Computed values

r²SCAN+rVV10 run on (10-10)-oriented delta-Al3Pd2 surface (space group P-3m1, trigonal), t_film = 18.2 Å finished: surface formation energy = 2.15 J/m^2
PBEsol run on (001)-oriented AgTe8V4 surface (space group F-43m, cubic), t_film = 16.3 Å finished: surface formation energy = 0.38 J/m^2
PBEsol run on Si2C (space group I-4m2), (100) surface, 4.9 Å film finished: surface formation energy = 1.77 J/m^2
HISS run on (100)-oriented Fe4NiPt4 surface (space group I4/mmm, tetragonal), t_film = 8.1 Å (remark: doubtful: it includes the strain energy of another functional's geometry) finished: surface formation energy = 2.13 J/m^2
HSE06 run on (101)-oriented GeIr3 surface (space group I4/mcm, tetragonal), t_film = 8.8 Å (remark: doubtful: it includes the strain energy of another functional's geometry) finished: surface formation energy = 2.27 J/m^2
PBEsol run on (110)-oriented AlPd2SbTi2 surface (space group I-42d, tetragonal), t_film = 8.5 Å finished: surface formation energy = 1.80 J/m^2
HSE06 run on (11-20)-oriented AsCdSbSn surface (space group R3m, rhombohedral), t_film = 4.4 Å (remark: doubtful: it includes the strain energy of another functional's geometry) finished: surface formation energy = 0.37 J/m^2
WC run on (110)-oriented AlO2Rb surface (space group I-42d, tetragonal), t_film = 7.9 Å (remark: doubtful: it includes the strain energy of another functional's geometry) finished: surface formation energy = 1.31 J/m^2
PBEsol run on (010)-oriented AlAs2In2Sb surface (space group Cm, monoclinic), t_film = 8.6 Å finished: surface formation energy = 0.53 J/m^2
PBEsol run on (11-20)-oriented GeNTi2 surface (space group R-3m, rhombohedral), t_film = 7.5 Å finished: surface formation energy = 2.03 J/m^2
PBEsol run on (010)-oriented Cu2O3 surface (space group Fdd2, orthorhombic), t_film = 8.9 Å finished: surface formation energy = 1.22 J/m^2
SOGGA run on LaNiRuGe2 (space group I-4m2), (100) surface, 6.1 Å film (remark: doubtful: it includes the strain energy of another functional's geometry) finished: surface formation energy = 1.74 J/m^2
HSE06 run on (11-20)-oriented Br2CaHg surface (space group R-3m, rhombohedral), t_film = 10.4 Å finished: surface formation energy = 0.17 J/m^2
r²SCAN run on (11-20)-oriented C4HfSiZr2 surface (space group P3m1, trigonal), t_film = 6.9 Å finished: surface formation energy = 1.58 J/m^2
rMS-RPBEl run on (110)-oriented AuMgPdY surface (space group F-43m, cubic), t_film = 7.2 Å (remark: doubtful: it includes the strain energy of another functional's geometry) finished: surface formation energy = 0.96 J/m^2
HSE06 run on (100)-oriented BaCuIr surface (space group C2/m, monoclinic), t_film = 15.9 Å (remark: doubtful: it includes the strain energy of another functional's geometry) finished: surface formation energy = 0.50 J/m^2